the gas-phase dissociative electron attachment e⁻ + Me2CO → CH3CO + CH3⁻, parent molecule: acetone; ωB97M-V//ωB97X-D3(BJ) (remark: not checked against measurements); thermochemical threshold energy at 0 K: 3.54 eV
gas-phase dissociative ionization e⁻ + Ir(CO)(PMe3) → Ir(PMe3) + CO⁺ + 2 e⁻; ωB97M-V//ωB97X-D3(BJ) (remark: not checked against measurements); thermochemical threshold energy at 0 K: 16.46 eV